DFT results

According to HSE06, TiRhCoZn [No. 216] (pressurized to 20 GPa) has a density of states within about 0.2 eV of the Fermi level of 0.070 states/eV per atom.

According to r2SCAN+SOC, CaTiPt₂Al [No. 119] has a density of states within about 0.2 eV of the Fermi level of 0.769 states/eV per atom.

At the rev-vdW-DF2 level, hexagonal WC [No. 187] ([0001] axis strained uniaxially by +0.8%) shows a density of states within about 0.2 eV of the Fermi level of 0.136 states/eV per atom, an energy relative to the unstrained cell of 1.832 meV/atom and a uniaxial stress, positive in tension of 7.175 GPa.

According to HSE06, Mg₂Co₃In [No. 65] has a density of states within about 0.2 eV of the Fermi level of 0.262 states/eV per atom, a spin polarisation near the Fermi level of -23.59 % and a largest spin moment on one atom of 1.971 μB.

According to PBEsol, Cu4AgIn [Cmmm] has a density of states within about 0.2 eV of the Fermi level of 0.315 states/eV per atom.

According to HSE06, Nb3Cu [Pm-3n] has a density of states within about 0.2 eV of the Fermi level of 0.968 states/eV per atom.

At the AM05 level, Co₃Al₂Ge₂ [No. 71] (-1% biaxial strain parallel to (100)) shows a density of states within about 0.2 eV of the Fermi level of 0.493 states/eV per atom.

At the HSE06 level, Sr₂NiAl₂Ga [No. 187] (cell parameters taken from Sr₂PdAl₂Ga) shows a density of states within about 0.2 eV of the Fermi level of 0.729 states/eV per atom.

According to r²SCAN, Y₃InN [No. 221] has a density of states within about 0.2 eV of the Fermi level of 0.396 states/eV per atom, a Drude plasma energy (mean over directions) of 3.138 eV and a resistivity times mean free path, ρλ (mean over directions) of 22.98 10⁻¹⁶ Ω m².

At the r²SCAN level, TiNbCoSi₂ [No. 119] (pressurized to 5 GPa) shows a density of states within about 0.2 eV of the Fermi level of 0.633 states/eV per atom, a spin polarisation near the Fermi level of 22.25 % and a largest spin moment on one atom of 1.495 μB.

According to vdW-DF-cx, Hf2TiCN [R3m] has a density of states within about 0.2 eV of the Fermi level of 0.673 states/eV per atom.

According to r2SCAN+SOC, TiNb₄ [No. 12] has a density of states within about 0.2 eV of the Fermi level of 1.379 states/eV per atom.

According to r²SCAN, LaNi2P2 [I4/mmm] (+2% biaxial strain in the (001) plane, other dimensions held) has a density of states within about 0.2 eV of the Fermi level of 0.417 states/eV per atom, a Drude plasma energy (mean over directions) of 4.105 eV, a Drude plasma energy (in the basal plane) of 3.946 eV, a Drude plasma energy (along c) of 4.408 eV, a resistivity times mean free path, ρλ (mean over directions) of 15.31 10⁻¹⁶ Ω m² and a resistivity times mean free path, ρλ (in the basal plane) of 16.72 10⁻¹⁶ Ω m².

According to r²SCAN, delafossite PdCoO₂ (-1.2% biaxial strain parallel to (0001)) has a density of states within about 0.2 eV of the Fermi level of 0.120 states/eV per atom, an energy relative to the unstrained cell of 3.908 meV/atom and a mean in-plane stress, positive in tension of -5.246 GPa.

At the BLYP level, Ta₄CoSi [No. 97] shows a density of states within about 0.2 eV of the Fermi level of 0.897 states/eV per atom.

At the HSE06 level, V₄NbGe₄ [No. 87] shows a density of states within about 0.2 eV of the Fermi level of 0.479 states/eV per atom, an elastic constant C11 of 289.2 GPa, an elastic constant C12 of 111.3 GPa, an elastic constant C13 of 86.59 GPa, an elastic constant C33 of 270.5 GPa and an elastic constant C44 of -87.88 GPa.

At the r²SCAN level, Sr₆AsN [No. 12] shows a density of states within about 0.2 eV of the Fermi level of 0.752 states/eV per atom.

According to LDA, Ag₃Ga [No. 221] (+1.6% biaxial strain parallel to (111)) has a density of states within about 0.2 eV of the Fermi level of 0.305 states/eV per atom, a mean Fermi velocity of 11.42 10⁵ m/s, an energy relative to the unstrained cell of 4.331 meV/atom and a mean in-plane stress, positive in tension of 2.512 GPa.

According to HISS, NiSnO₂ [No. 194] (remark: not the ground state) has a density of states within about 0.2 eV of the Fermi level of 0.014 states/eV per atom and a largest spin moment on one atom of 1.759 μB.

At the MS-PBEl level, Ta2GaC MAX phase [P63/mmc] (+1.2% biaxial strain in the (0001) plane) shows a density of states within about 0.2 eV of the Fermi level of 0.391 states/eV per atom, an energy relative to the unstrained cell of 3.893 meV/atom and a mean in-plane stress, positive in tension of 3.682 GPa.

According to PBEsol, SrCaBr2 [R-3m] has a density of states within about 0.2 eV of the Fermi level of 0.613 states/eV per atom and a mean Fermi velocity of 3.365 10⁵ m/s.

According to rSCAN, NiPtH₆ [No. 148] has a density of states within about 0.2 eV of the Fermi level of 0.151 states/eV per atom.

According to HISS, Ge₃SSeTe₄ [No. 156] has a density of states within about 0.2 eV of the Fermi level of 0.524 states/eV per atom.

According to HSE06, ZnTaN₂ [No. 141] (cell parameters taken from MgTaN₂) has a density of states within about 0.2 eV of the Fermi level of 0.168 states/eV per atom.

At the LDA level, ScNi₂P₂ [No. 164] shows a density of states within about 0.2 eV of the Fermi level of 0.799 states/eV per atom.

At the LDA level, SrZnSi [No. 194] shows a density of states within about 0.2 eV of the Fermi level of 0.247 states/eV per atom.

At the r²SCAN level, BaAsSi [No. 187] shows a density of states within about 0.2 eV of the Fermi level of 0.416 states/eV per atom, a mean Fermi velocity of 7.053 10⁵ m/s, a Drude plasma energy (mean over directions) of 4.953 eV, a Drude plasma energy (in the basal plane) of 5.695 eV, a Drude plasma energy (along c) of 2.958 eV and a resistivity times mean free path, ρλ (mean over directions) of 17.09 10⁻¹⁶ Ω m².

According to HSE06, TiCu₂Ag [No. 99] has a density of states within about 0.2 eV of the Fermi level of 0.579 states/eV per atom and a mean Fermi velocity of 4.306 10⁵ m/s.

According to mBEEF, Co₂N [No. 58] (+2.4% (001) biaxial strain, out-of-plane dimension fixed) has a density of states within about 0.2 eV of the Fermi level of 0.785 states/eV per atom, an energy relative to the unstrained cell of 18.37 meV/atom and a mean in-plane stress, positive in tension of 13.04 GPa.

At the PBEsol level, CaZrIr2 [P4/mmm] (-1.5% biaxial strain in the (001) plane) (remark: doubtful) shows a density of states within about 0.2 eV of the Fermi level of 0.352 states/eV per atom and a mean Fermi velocity of 6.412 10⁵ m/s.

According to r²SCAN, HfAuAl [P-6m2] has a density of states within about 0.2 eV of the Fermi level of 0.440 states/eV per atom, a mean Fermi velocity of 5.554 10⁵ m/s and an energy relative to the F-43m structure of 8.74 meV/atom.

At the optPBE-vdW level, Ta₂Mo₂CN [No. 6] shows a density of states within about 0.2 eV of the Fermi level of 0.436 states/eV per atom, a Drude plasma energy (mean over directions) of 4.889 eV and a resistivity times mean free path, ρλ (mean over directions) of 11.44 10⁻¹⁶ Ω m².